Computed values

Task: estimate the PBEsol+DMFT result for trigonal NbSn2S2Se4 in P3m1, No. 156 (biaxial ε_∥ = -1.2%, (0001) plane).
Answer: largest lasting magnetic moment of any d shell in the paramagnetic regime 0.321 Bohr magnetons, maximum equal-time d-shell moment 1.702 Bohr magnetons and effective mass enhancement 1.145

Q: What does r²SCAN give for Sc4Sb2PSe in P4/mmm (on the lattice of Sc4As2PSe)?
A: The bulk modulus K is 128 GPa.

Q: What does HSE12s give for orthorhombic Rb2SiAsP in Ima2, No. 46 (at the lattice parameters of K2SiAsP)?
A: The theoretical VBM–CBM gap is 1.8 eV.

Task: estimate the HSE result for tetragonal ScAuIn5 in P4/mmm, No. 123.
Answer: density of states N(E) averaged over approximately E_F ± 0.2 eV 0.338 states/eV per atom

Task: estimate the HSE result for Ni2AgSn in Ama2 (at 2 GPa).
Answer: density of states N(E) averaged over approximately E_F ± 0.2 eV 0.400 states/eV per atom

Task: estimate the r²SCAN result for alpha-NbPd3 (biaxial ε_∥ = +1.2%, (001) plane).
Answer: density of states N(E) averaged over approximately E_F ± 0.2 eV 0.466 states/eV per atom, average Fermi velocity 4.623 10⁵ m/s, strain energy E_s 3.855 meV/atom and mean biaxial stress (tension positive) 3.353 GPa

Q: What does CHGNet 0.3.0 (machine-learned potential) give for CuPt-ordered Ga2PAs in R3m (at 0.5 GPa)?
A: The mean atomic volume is 22 Å³/atom.

Task: estimate the LDA (VWN) result for cubic CrMn2Pd in Fm-3m, No. 225 (at the lattice parameters of CrMn2Ni) (remark: doubtful).
Answer: net magnetization 1.1 μB per atom

Task: estimate the HSE result for monoclinic GdY3Ti4O12 in Pm, No. 6 (remark: not the ground state; doubtful).
Answer: theoretical VBM–CBM gap 1.9 eV

Q: What does MACE-MPA-0 (machine-learned potential) give for monoclinic W2VSe6 in Cm, No. 8 (remark: doubtful: it includes the strain energy of another functional's geometry)?
A: The enthalpy of formation is -0.6 eV per atom.

Q: What does HSE give for monoclinic Cd3Sn2Se2Te3 in C2/m, No. 12 (biaxial ε_∥ = +0.75%, (001) plane)?
A: The theoretical VBM–CBM gap is 0.0 eV.

Task: estimate the GGA-PBEsol result for Ta6WMo5 in Immm.
Answer: theoretical VBM–CBM gap 0.0 eV

Q: What does HSE give for TiSiO4 in I41/a (+3% uniaxial strain along [110])?
A: The theoretical minimum direct energy gap is 4.065 eV.

Q: What does LDA give for Ti3Sn in Pm-3m (-0.8% biaxial strain in the (001) plane) (remark: doubtful: the average over energy may be far from the value at the Fermi level itself, and can even change the other way)?
A: The density of states N(E) averaged over approximately E_F ± 0.2 eV is 1.435 states/eV per atom.

Q: What does r²SCAN give for cubic Cu3Ge in Pm-3m, No. 221 (at 9 GPa) (remark: doubtful: the average over energy may be far from the value at the Fermi level itself, and can even change the other way)?
A: The density of states N(E) averaged over approximately E_F ± 0.4 eV is 0.278 states/eV per atom.

Q: What does GLLB-SC give for trigonal GeSb4S7 in P-3m1, No. 164 (biaxial ε_∥ = +1.5%, (0001) plane)?
A: The electron band mass is 0.26 m_e.

Task: estimate the HSE result for tetragonal KAlSiO4 in I-4, No. 82 (biaxially strained by -1.5% in the (001) plane, cell otherwise fixed).
Answer: theoretical minimum direct energy gap 6.576 eV, median optical excitation energy 15.42 eV, strain energy E_s 3.522 meV/atom and mean biaxial stress (tension positive) -2.176 GPa

Q: What does PBEsol+DMFT give for triclinic C5H10N2NiO8 in P-1, No. 2 (at 2 GPa)?
A: The largest lasting magnetic moment of any d shell in the paramagnetic regime is 1.856 Bohr magnetons and the maximum equal-time d-shell moment is 1.896 Bohr magnetons.

Q: What does PBEsol+DMFT give for CrCl6 in P-31m?
A: The theoretical VBM–CBM gap is 0.0 eV.

Q: What does r²SCAN give for Ni3AgSb2Bi in Cm (+1.5% uniaxial strain along [001], other dimensions held)?
A: The average nearest-neighbour interatomic distance is 2.566 Å, the smallest first-neighbour distance of silver is 2.692 Å and the maximum distance from Ag to its first-shell neighbors is 3.376 Å.

Q: What does RS-DDH give for triclinic C24H18NPS in P-1, No. 2 (at 2 GPa)?
A: The theoretical minimum direct energy gap is 4.624 eV.

Q: What does HSE give for wurtzite MgS (wurtzite-type initial configuration) (remark: doubtful: it includes the strain energy of another functional's geometry)?
A: The enthalpy of formation is -1.6 eV per atom.
In experiments on MgS (Fm-3m), the formation enthalpy is -346 kJ/mol (298.15 K).

Q: What does GGA-PBEsol give for rhombohedral Y3TiCo8 in R3m, No. 160?
A: The a-axis lattice constant is 4.908 Å, the unit-cell edge length c is 24.03 Å, the density is 7.810 g/cm^3 and the average nearest-neighbour interatomic distance is 2.554 Å.

Task: estimate the r²SCAN result for SnC2Si13 in P-42m.
Answer: density 2.936 g/cm^3, average nearest-neighbour interatomic distance 2.150 Å, a-axis lattice constant 5.254 Å, unit-cell edge length c 10.40 Å and ⟨d_NN⟩ (C site, 4-fold coordination) 2.023 Å